Calculated properties

| formula | space group | case | method | remark | result |
|---|---|---|---|---|---|
| gas-phase dissociative ionization e⁻ + GaCl3(OMe2) → GaCl2(OMe2) + Cl⁺ + 2 e⁻ | - | - | CCSD(T)//ωB97X-D3(BJ) | not checked against measurements | thermodynamic threshold energy at 0 K 17.39 eV |
| Y,V co-doped antipolar orthorhombic Pbca ZrO2 with 9.38% Y and 9.38% V on the cation sites | - | zero external stress, random alloy modelled by one Zr26Y3V3O64 SQS | HSE06 on r²SCAN+rVV10 geometries | not checked against measurements | computed bandgap (counting any defect levels) 3.1 eV |
| wurtzite GaN | P6_3mc | nearest-neighbor Li_Ga–Va_N pair, charge 0, spin 1/2, about Cs symmetry, nucleus: Ga with 4 N at 1.93 to 1.98 Å, 3.09 Å from the atom with the most spin, mean of 2 alike | DD-PBE0 on HSE06 geometries | this charge is never the stable one; rough, as it's sensitive to the k-mesh; the isotropic part lacks core polarization | ⁶⁹Ga isotropic hyperfine coupling 29.8 MHz; ⁶⁹Ga anisotropic hyperfine parameter b (A∥ = a + 2b) 2.22 MHz |
| amorphous In-Ga-Zn oxide (In:Ga:Zn = 5:1:6) | - | O atom (bonded to 2 In and 2 Zn; 2.90 Å from the defect) at an O vacancy holding two H (charge 0; as two H on metals; the missing O was bonded to 1 In and 2 Zn; nearest metals Zn at 1.9 Å, In at 2.1 Å, Zn at 2.1 Å, Zn at 2.8 Å and Zn at 3.0 Å) | HSE06 on r²SCAN geometries | such values missed their lab check; a learned potential made the glass; includes a lasting rearrangement of the glass | ¹⁷O quadrupole coupling constant (C_Q) 1.67 MHz |
| fcc Cu Σ7 (321)[-111] symmetrical tilt boundary containing Zr | - | one solute per 0.96 nm² of boundary area | r2SCAN | not checked against measurements | FS segregation energy with the solute staying at the site exposed by cleavage, substitutional site in bulk Cu as zero (negative = bound) -0.46 eV |
| CH2 adsorbed on the Ru(0001) surface precovered with 2.9 × 10^14 PF3/cm² | - | slab cell with a surface area of 1.02 nm² | optB88-vdW//rev-vdW-DF2 | the same calculation in rev-vdW-DF2 missed its lab check on clean surfaces | reaction energy of formation from gaseous CH4 and gaseous H2 0.53 eV; change in adsorption energy relative to the clean surface (positive = weaker binding) 0.03 eV |
| the gas-phase ligand exchange PtH(CH3)2Cp + SiH4 → PtH2(CH3)Cp + SiH3CH3 | - | - | PW6B95-D3(BJ)//ωB97X-D3(BJ) | not checked against measurements | ΔrH(298 K) -59.8 kJ mol⁻¹ |
| gaseous MnCp(CO)2(PH3) | - | name: dicarbonyl(cyclopentadienyl)(phosphine)manganese | binary-encounter-Bethe (BEB) theory on Hartree-Fock orbitals with an ωB97M-V threshold | not checked against measurements; its ionization threshold is unsure | total ionisation cross section σ_ion for 8 eV electrons 0.108 Å²; total ionisation cross section σ_ion for 10 eV electrons 0.608 Å²; total ionisation cross section σ_ion for 12 eV electrons 1.47 Å²; total ionisation cross section σ_ion for 15 eV electrons 3.02 Å²; total ionisation cross section σ_ion for 20 eV electrons 7.19 Å²; total ionisation cross section σ_ion for 30 eV electrons 14.4 Å² |
| amorphous SiO2 with a free OH surface concentration of 1.4 × 10¹⁴ cm⁻² | - | one impact of a neutral 5 eV Cl atom, projectile launched perpendicular to the surface, aimed to miss oxygen 0.6 Å deep by 0.34 Å and silicon 1.2 Å deep by 1.46 Å, 0 K substrate, depths taken from the highest host atom, negative above it | r²SCAN molecular dynamics | the total energy wasn't well conserved; one trajectory, not a mean; a learned potential made the glass | E_kin,proj(t = 1.3 fs) 5.07 eV; E_kin,proj(t = 13.3 fs) 5.17 eV; E_kin,proj(t = 25.3 fs) 4.76 eV; E_kin,proj(t = 35.8 fs) 2.28 eV; E_kin,proj(t = 41.8 fs) 1.15 eV; E_kin,proj(t = 71.8 fs) 0.62 eV |
| bare alpha-Al2O3 (0001) | - | Cl atom (bonded to P; one of 3 alike) of intact adsorbed PCl3, adsorption density 0.73 nm⁻² | r²SCAN ΔSCF on r²SCAN+rVV10 geometries | not checked against measurements; at best metastable, as a reacted form is lower; less sure, as electrons probably drifted into a level that the hole pulls down | Cl 2p3/2 BE shift (reference: Cl attached to P in PCl3 vapor) -0.10 eV; final-state term of ΔBE(Cl 2p3/2) vs. gas-phase PCl3 (reference Cl bonded to P) -0.94 eV |
| amorphous In-Zn oxide (In:Zn = 1:3) | - | Zn atom (bonded to 4 O; 2.74 Å from the defect) at interstitial H (charge -1; as H on metal; nearest metals Zn at 1.6 Å, Zn at 2.4 Å, Zn at 2.4 Å, Zn at 2.7 Å and Zn at 3.2 Å) | LAK on r²SCAN geometries | such values missed their lab check; a learned potential made the glass; usually not the lowest form at this charge; includes a lasting rearrangement of the glass | C_Q (e²qQ/h) of ⁶⁷Zn 22.0 MHz |
| near-interface O vacancy in Al2SiO5/GaN(0001) | - | 2.4 Å into the amorphous Al2SiO5 from interface 1, the Ga face, (0001), of GaN against Al2SiO5, total charge +1, reaction: among the atoms of Si-H-Si, a step that breaks O-Al, O-Si, O-Al and Si-H and forms O-H, Al-O and Si-Si | HSE06 + transition-state theory with a kT/h prefactor | one path at one site in one model; a more direct path may be much lower; the products have a lower arrangement; not checked against measurements | log10 of the backward rate constant in s⁻¹, including ZPE correction, at 125 °C -9.7; log10 of the backward rate constant in s⁻¹, including ZPE correction, at 400 °C -0.2 |
| ordered Hf0.5Zr0.5O2 | Pc | nearest-neighbor F_O–N_O pair, polar orthorhombic phase, Hf and Zr in alternate (001) planes, charge -1, spin 1/2, on the O site with 1 Hf and 2 Zr at a mean 2.11 Å and the O site with 2 Hf and 2 Zr at a mean 2.19 Å, about C1 symmetry, nucleus: Hf with 7 O at 2.06 to 2.23 Å, 3.38 Å from the atom with the most spin | HSE06 | hardly checked against measurements for such a metal; the isotropic part lacks core polarization | hafnium-177 hyperfine interaction tensor eigenvalue closest to zero 23.8 MHz; principal component of A(¹⁷⁷Hf) with the second-largest magnitude 26.1 MHz; hafnium-177 hyperfine interaction tensor eigenvalue farthest from zero 26.5 MHz |
| beta-Ga2O3 | C2/m | nearest-neighbor Al_Ga–Be_Ga pair, charge +1, spin 1, on the Ga site with 4 O at a mean 1.84 Å and the Ga site with 6 O at a mean 2.00 Å, about C1 symmetry, nucleus: O with 1 Be at 1.80 Å and 2 Ga at 2.16 to 2.18 Å, with the most spin | HSE06 | - | isotropic part of the ¹⁷O hyperfine tensor -28.0 MHz; axial component of the ¹⁷O hyperfine tensor, (A∥ − A_iso)/2 -65.9 MHz; oxygen-17 quadrupole coupling constant (QCC) -14.1 MHz; ηQ 0.17; spin density integrated over the atom's Voronoi cell 0.929 electrons; site-projected net spin of s character (PAW sphere) 0.014 electrons |
| anatase TiO2 | - | Bi_Ti, q = 0, S = 1/2, near-D2d symmetry | PBEsol on HSE06 geometries | this charge is never the stable one | combined contribution of all bismuth atoms to the net spin magnetisation 0.18 electrons; combined contribution of all oxygen atoms to the net spin magnetisation 0.64 electrons; combined contribution of all titanium atoms to the net spin magnetisation 0.18 electrons |
| Si(100)(2×1) with two H atoms per dimer (one on each Si) | - | etch step (*Si)2(*SiH)SiH + Br(g) → (*Si)2(*SiH)Si• + HBr(g) (Br• taking H), A_cell = 1.18 nm² | r²SCAN+rVV10 | the saddle may be that of another motion; so low a frequency is only rough | lower bound on the magnitude of the TS imaginary frequency 17 cm⁻¹ |
| amorphous indium zinc oxide with an atomic In:Zn ratio of 1:2 | - | In atom (bonded to 6 O; 3.56 Å from the defect) at an O vacancy holding one H (charge -1; as H on metal; the missing O was bonded to 4 Zn; nearest metals Zn at 1.8 Å, Zn at 1.8 Å, Zn at 2.0 Å, Zn at 2.1 Å and Zn at 2.9 Å) | HSE06 on r²SCAN geometries | such values missed their lab check, which had only other elements; a learned potential made the glass; it may ionize in a larger cell; metals trap two of the electrons, and in HSE06 such forms are almost never as stable as charge +1 | indium-115 quadrupolar coupling C_Q 233 MHz |
| amorphous In-Ga-Zn-O (In:Ga:Zn = 1:2:1) | - | Ga atom (neighbours O at 1.91, 1.95, 2.00 and 2.06 Å; H at 1.67 Å; nearest metal Zn at 2.90 Å; 1.67 Å from the defect) at an O vacancy holding two H (charge +2; as one H on metal and a hydroxyl; the missing O was bonded to 1 In, 1 Ga and 1 Zn; nearest metals Zn at 1.9 Å, Ga at 2.1 Å, In at 2.9 Å, Ga at 3.3 Å and Ga at 3.3 Å) | r2SCAN | not checked against measurements; a learned potential made the glass; without the cell's charged background, about 0.2 eV higher per unit of positive charge; with the core hole its sign may differ | Ga 1s XPS binding energy shift (initial-state approximation) referenced to the mean of all Ga sites in the defect-free film 0.44 eV; ΔEB(Ga 1s, initial state) with respect to the same site in the defect-free cell 0.17 eV |
| Mo | Im-3m | randomly distributed S_Mo substitutional defects, concentration of 6.0 per 100 host sites, no thermal vibrations, isotropic average | PBEsol + Kubo-Greenwood | - | ρ0 49.8 μΩ cm; residual electrical resistivity normalized by defect concentration 8.3 μΩ cm per % of sites |
| AlHI* → AlH* + I* step on Al-terminated D0₂₃-ZrAl3(110) | - | - | harmonic transition-state theory on optB88-vdW//rev-vdW-DF2 | the same calculation in rev-vdW-DF2 missed its lab check on barriers | log10(kf/s⁻¹) at 200 °C 12.2; log10(kf/s⁻¹) at 300 °C 12.3; log10(kf/s⁻¹) at 400 °C 12.4; log10 of the reverse rate constant in s⁻¹ at 300 °C, per site at unit coverages 10.8 |
| CH3CH(CH3)OH* → CH3CH(CH3)O* + H* on Ir(111) at a MeCp precoverage of 1.9 nm⁻² | - | slab cell with a surface area of 1.61 nm² | RPBE//rev-vdW-DF2 | the reactant is unbound in this method, so this means little | activation energy from the adsorbed reactant 1.01 eV |
| amorphous In-Ga-Zn-O (In:Ga:Zn = 1:1:2) | - | Ga atom (bonded to 4 O; 3.35 Å from the defect) at an O vacancy (charge +2; the missing O was bonded to 2 In and 2 Zn; nearest metals Zn at 1.8 Å, In at 2.3 Å, In at 2.3 Å, Zn at 2.8 Å and Ga at 3.3 Å) | r2SCAN | not checked against measurements; a learned potential made the glass; without the cell's charged background, about 0.2 eV higher per unit of positive charge; with the core hole its sign may differ | Ga 1s XPS binding energy shift (initial-state approximation) referenced to the mean of all Ga sites in the defect-free film 0.02 eV; ΔEB(Ga 1s, initial state) with respect to the same site in the defect-free cell 0.47 eV |
| amorphous indium gallium oxide with an atomic In:Ga ratio of 1:2 | - | In atom (bonded to 6 O; to 5 O without the defect; 3.41 Å from the defect) at an O vacancy (charge 0; the missing O was bonded to 3 Ga; nearest metals Ga at 1.5 Å, Ga at 1.6 Å, Ga at 2.6 Å, In at 3.1 Å and Ga at 3.4 Å) | r2SCAN | not checked against measurements; a learned potential made the glass; with the core hole its sign may differ | In 1s XPS binding energy shift (initial-state approximation) referenced to the mean of all In sites in the defect-free film -0.58 eV; ΔEB(In 1s, initial state) with respect to the same site in the defect-free cell -0.26 eV |
| diffusion of the pair of substitutional As and a vacancy on Si sites along the (211) twin boundary in C11b WSi2 | - | - | r2SCAN | not checked against measurements | energy change on moving the defect from bulk WSi2 to the boundary (negative if energetically favourable) -0.76 eV |
| polar orthorhombic (Pca21) Hf0.5Zr0.5O2 with Sc on 6.25% of the cation sites and H on 3.12% of the anion sites | - | zero stress, single Hf15Zr15Sc2O62H2 SQS, lowest-energy unconstrained switching path found, 32 f.u. reversed | HSE06 on r²SCAN+rVV10 geometries | - | computed bandgap (at the transition state) 5.5 eV |
| (100) HfF4 | - | reaction Hf(OH)2* + 2 F* → Hf vacancy + HfF2(OH)2(g) at a top Hf atom (originally bonded to 6 F), 1.52 nm² slab cell | r²SCAN+rVV10 | not checked against measurements | etch product desorption energy 4.19 eV |
| Al3Ti | I4/mmm | free-standing 0.69 nm thick (112) film, D022 structure, 3 atomic layers, 300 K, current along [1-10] | r2SCAN | not checked against measurements; magnetic here, unlike the bulk, perhaps spuriously; functionals differ widely on its moments | σ/σ_bulk (same constant τ) 0.371 |
| amorphous InGaZnO4 slab bearing 6.9 OH per square nanometer of surface | - | band of the Si-O stretch of O bonded to Ga and Si (mixed with the Si-O stretch of OH bonded to Si; one mode per cell) at the reacting site after the step O-Si(SiCl3)Cl2* + H2O → O-Si(SiCl3)Cl(OH)* + HCl (earlier: Si2Cl6 binds at O-H and loses Cl as HCl; SiCl3 = trichlorosilyl), 1.2 nm² per periodic cell | r²SCAN+rVV10 | such values missed their lab check in r2SCAN+rVV10; one small patch, and a learned potential made the glass; the product may have lower forms | harmonic frequency ω 1058 cm⁻¹; harmonic frequency ω of the deuterated analog (D for H) 1058 cm⁻¹ |
| h-BN | - | nearest-neighbor Si_B–H_i pair, at the measured lattice, charge 0, atom: Si with 1 H at 1.44 Å and 3 N at 1.68 Å, part of the defect | r2SCAN | - | net Bader charge on Si in the ground state 3.00 e |
| bilayer of GaSe-type Ga2SSe (Se-Ga-Ga-S from the bottom) on HfS2 in AbC AccA stacking | - | stacking listed bottom to top, anions in uppercase, layers strained to a common in-plane lattice constant | r²SCAN+rVV10 | not checked against measurements | vacuum-aligned VBM (upper-side vacuum as zero, at 0.21 of the Γ-to-K path) -6.309 eV; wavefunction weight on layer 1 from the bottom at the valence band edge Ev 10 %; wavefunction weight on layer 2 from the bottom at the valence band edge Ev 90 %; EC(M) − E_vac,top -5.273 eV; layer-projected weight of the conduction band minimum (CBM) on layer 1 from the bottom 100 %; layer-projected weight of the conduction band minimum (CBM) on layer 2 from the bottom 0.00 % |
| layered hexagonal Al0.67Sc0.33N (layers constrained to be planar) co-doped with 2.08% Hf on the cation sublattice and 2.08% C on the anion sublattice | - | zero external stress, random alloy modelled by one Al31Sc16HfCN47 SQS | PBEsol | not checked against measurements | total energy difference with respect to the wurtzite phase 42.5 meV per formula unit |
| Nb3Al | Pm-3n | free-standing (111) slab, 1.09 nm thick,, 15 atomic planes, top and bottom surfaces terminated by aluminum | RPBE on rescaled r²SCAN geometries | this method missed its lab check on elements' work functions | electron work function 3.83 eV |